Calculated properties

compound & space group & theory & polycrystalline longitudinal sound velocity [km/s] & shear sound speed (polycrystalline) [km/s] & elastic-constant Debye temperature TD [K] \\
\hline
V₂Zn₂MgO₈ & C2/m, #12 & HISS & 6.944 & 3.673 & 550.9 \\
Ga4Al2PSb2As3 & P1 & PET-OMat-S (machine-learned potential) & 4.758 & 2.786 & 313.8 \\
Ga₂Al₃N₃As₂ & C2, #5 & PET-MAD-S 1.6 (machine-learned potential) & 6.931 & 3.949 & 533.2 \\
Al₅Rh₆Mn & Cmmm, #65 & PBEsol & 6.518 & 3.634 & 509.9 \\